Task: estimate the HSE06 on r2SCAN geometries result for an O atom (bonded to 3 Ga; 2.97 Å from the defect) at an O vacancy (charge 0; the missing O was bonded to 2 Ga and 1 Zn; nearest metals Ga at 1.4 Å, Ga at 1.6 Å, Zn at 2.3 Å, Ga at 2.8 Å and Ga at 3.2 Å) in a-GaZnO (Ga:Zn = 5:1) (remark: such values missed their lab check; a learned potential made the glass).
Answer: ¹⁷O quadrupolar coupling constant C_Q 5.18 MHz

Q: What does LAK on r2SCAN geometries give for an O atom (bonded to 3 Ga; 2.78 Å from the defect) at an O vacancy (charge +2; the missing O was bonded to 3 Ga; nearest metals Ga at 2.0 Å, Ga at 2.1 Å, Ga at 2.2 Å, In at 3.2 Å and Ga at 3.7 Å) in a-InGaO (In:Ga = 1:2) (remark: such values missed their lab check; a learned potential made the glass; includes a lasting rearrangement of the glass)?
A: The ¹⁷O quadrupolar coupling constant C_Q is 6.41 MHz.

Task: estimate the LAK on r2SCAN geometries result for an O atom (bonded to 1 In and 2 Ga at 1.85 to 2.17 Å) in a-InGaO (In:Ga = 2:1) (defect-free, quenched sample 6) (remark: such values missed their lab check; a learned potential made the glass).
Answer: ¹⁷O quadrupolar coupling constant C_Q 5.40 MHz

Q: What does LAK on r2SCAN geometries give for an O atom (bonded to 3 Ga at 1.90 to 1.98 Å) in a-InGaO (In:Ga = 1:1) (defect-free, quenched sample 6) (remark: such values missed their lab check; a learned potential made the glass)?
A: The ¹⁷O quadrupolar coupling constant C_Q is 3.61 MHz.

Task: estimate the r2SCAN result for an O atom (bonded to 2 Ga; to 2 Ga and 1 Zn without the defect; 3.23 Å from the defect) at an O vacancy (charge +2; the missing O was bonded to 2 Ga and 1 Zn; nearest metals Zn at 2.0 Å, Ga at 2.2 Å, Ga at 2.9 Å, Zn at 3.3 Å and Ga at 3.5 Å) in a-GaZnO (Ga:Zn = 1:1) (remark: such values missed their lab check; a learned potential made the glass; the sign means little, as η is near 1).
Answer: ¹⁷O quadrupolar coupling constant C_Q 4.21 MHz and asymmetry η$_Q$ of the quadrupole coupling tensor 0.96

Task: estimate the r2SCAN result for an O atom (bonded to 2 Ga and 2 Zn; to 2 Ga and 1 Zn without the defect; 3.79 Å from the defect) at an O vacancy (charge +2; the missing O was bonded to 2 Ga; nearest metals Ga at 1.6 Å, Ga at 2.7 Å, Zn at 2.8 Å, Ga at 3.1 Å and In at 3.5 Å) in amorphous phase of In-Ga-Zn-O with 1:3:2 cation stoichiometry (remark: such values missed their lab check; a learned potential made the glass; includes a lasting rearrangement of the glass).
Answer: ¹⁷O quadrupolar coupling constant C_Q 1.46 MHz and asymmetry η$_Q$ of the quadrupole coupling tensor 0.45

Task: estimate the r2SCAN result for an O atom (of a hydroxyl; neighbours Ga at 1.86 Å (which has 4 O), Zn at 2.05 Å (4 O); H at 0.983 Å; 0.98 Å from the defect) at interstitial H (charge -1; as a hydroxyl; nearest metals Ga at 2.4 Å, Zn at 2.4 Å, Zn at 2.8 Å, Zn at 3.0 Å and Zn at 3.1 Å) in amorphous Ga-Zn oxide (Ga:Zn = 1:5) (remark: such values missed their lab check; a learned potential made the glass; metals trap two of the electrons, and in HSE06 such forms are almost never as stable as charge +1; includes a lasting rearrangement of the glass).
Answer: ¹⁷O quadrupolar coupling constant C_Q -5.77 MHz and asymmetry η$_Q$ of the quadrupole coupling tensor 0.48

Q: What does HSE06 on r2SCAN geometries give for an O atom (bonded to 3 In and 1 Zn; 3.90 Å from the defect) at an O vacancy (charge +2; the missing O was bonded to 2 In and 2 Zn; nearest metals In at 2.0 Å, In at 2.2 Å, Zn at 2.6 Å, Zn at 2.9 Å and Zn at 3.1 Å) in amorphous In-Ga-Zn oxide (In:Ga:Zn = 3:1:1) (remark: such values missed their lab check; a learned potential made the glass; includes a lasting rearrangement of the glass)?
A: The ¹⁷O quadrupolar coupling constant C_Q is 3.44 MHz.

Task: estimate the HSE06 on r2SCAN geometries result for an O atom (bonded to 2 Ga and 1 Zn; 2.87 Å from the defect) at an O vacancy holding one H (charge -1; as H on metal; the missing O was bonded to 3 Ga; nearest metals Ga at 1.5 Å, Ga at 2.0 Å, Zn at 2.7 Å, Ga at 2.8 Å and Zn at 3.4 Å) in a-GaZnO (Ga:Zn = 2:1) (remark: such values missed their lab check; a learned potential made the glass; metals trap two of the electrons).
Answer: ¹⁷O quadrupolar coupling constant C_Q 5.34 MHz

Q: What does LAK on r2SCAN geometries give for an O atom (bonded to 2 In and 2 Zn; 3.28 Å from the defect) at an O vacancy (charge +2; the missing O was bonded to 2 In and 1 Ga; nearest metals In at 1.4 Å, In at 2.5 Å, Zn at 2.9 Å, Ga at 3.0 Å and Zn at 3.3 Å) in amorphous In-Ga-Zn oxide (In:Ga:Zn = 5:1:3) (remark: such values missed their lab check; a learned potential made the glass; includes a lasting rearrangement of the glass)?
A: The ¹⁷O quadrupolar coupling constant C_Q is -2.31 MHz.

Q: What does LAK on r2SCAN geometries give for an O atom (bonded to 2 Ga and 1 Zn; 3.81 Å from the defect) at an O vacancy holding one H (charge +1; as H on metal; the missing O was bonded to 1 In and 2 Zn; nearest metals Zn at 1.9 Å, Zn at 1.9 Å, In at 2.8 Å, Ga at 3.2 Å and Ga at 3.4 Å) in amorphous phase of In-Ga-Zn-O with 1:1:2 cation stoichiometry (remark: such values missed their lab check; a learned potential made the glass)?
A: The ¹⁷O quadrupolar coupling constant C_Q is 5.19 MHz.

Task: estimate the r2SCAN result for an O atom (bonded to 4 Zn; 3.69 Å from the defect) at interstitial H (charge -1; as a hydroxyl; nearest metals Zn at 2.5 Å, Zn at 2.6 Å, Zn at 2.6 Å, Ga at 2.7 Å and In at 2.7 Å) in amorphous In-Ga-Zn oxide (In:Ga:Zn = 2:1:3) (remark: such values missed their lab check; a learned potential made the glass; it may ionize in a larger cell; metals trap two of the electrons, and in HSE06 such forms are almost never as stable as charge +1).
Answer: ¹⁷O quadrupolar coupling constant C_Q -2.23 MHz and asymmetry η$_Q$ of the quadrupole coupling tensor 0.31

Q: What does LAK on r2SCAN geometries give for an O atom (bonded to 4 Ga; 3.52 Å from the defect) at an O vacancy holding one H (charge -1; as H on metal; the missing O was bonded to 3 Ga; nearest metals Ga at 1.7 Å, Ga at 1.7 Å, Ga at 2.0 Å, Ga at 3.3 Å and Ga at 3.3 Å) in Ga$_2$O$_3$ with an amorphous structure (remark: such values missed their lab check; a learned potential made the glass; metals trap two of the electrons)?
A: The ¹⁷O quadrupolar coupling constant C_Q is 1.90 MHz.

Q: What does LAK on r2SCAN geometries give for an O atom (bonded to 2 In and 2 Zn; 3.78 Å from the defect) at an O vacancy with one H 3.7 Å away (charge -1; as H on metal; the missing O was bonded to 1 In and 2 Zn; the metals nearest to the vacant site are In at 1.7 Å, Zn at 1.8 Å, Zn at 1.9 Å, Zn at 2.5 Å and Zn at 3.2 Å) in a-InGaZnO$_4$ at a low density of 5.24 g/cm³ (remark: such values missed their lab check; a learned potential made the glass; metals trap two of the electrons, and in HSE06 such forms are almost never as stable as charge +1)?
A: The ¹⁷O quadrupolar coupling constant C_Q is 0.94 MHz.

Task: estimate the LAK on r2SCAN geometries result for an O atom (bonded to 3 In and 1 Zn; 3.86 Å from the defect) at an O vacancy holding two H (charge 0; as two H on metals; the missing O was bonded to 4 In; nearest metals In at 1.7 Å, In at 2.4 Å, In at 2.4 Å, In at 2.8 Å and Zn at 3.7 Å) in a-InZnO (In:Zn = 2:1) (remark: such values missed their lab check; a learned potential made the glass; includes a lasting rearrangement of the glass).
Answer: ¹⁷O quadrupolar coupling constant C_Q 3.25 MHz

Task: estimate the r2SCAN result for an O atom (bonded to 2 In and 2 Zn; 3.62 Å from the defect) at interstitial H (charge -1; as a hydroxyl; nearest metals Zn at 2.3 Å, Zn at 2.5 Å, In at 2.8 Å, Zn at 3.3 Å and In at 3.3 Å) in a-InZnO (In:Zn = 1:1) (remark: such values missed their lab check; a learned potential made the glass; it may ionize in a larger cell; metals trap two of the electrons, and in HSE06 such forms are almost never as stable as charge +1).
Answer: ¹⁷O quadrupolar coupling constant C_Q -2.26 MHz and asymmetry η$_Q$ of the quadrupole coupling tensor 0.24